Q: What does ωB97M-V/SMD//B3LYP-D4 give for the first transition state for Ti-O bond cleavage by F⁻ in the TiO2 cluster model Ti(OH)3-OTi(OH)3 in water (6 further explicit waters, etchant at 1 mol/L, a path on which the metal first binds the new group; at this point: Ti-F forms)?
A: The Ti–O(leaving group) Wiberg bond index is 1.06, the IAO charge on the central Ti atom is 1.48 e, the leaving O atom charge (IAO) is -0.77 e and the WBI of the forming Ti–F bond is 0.07.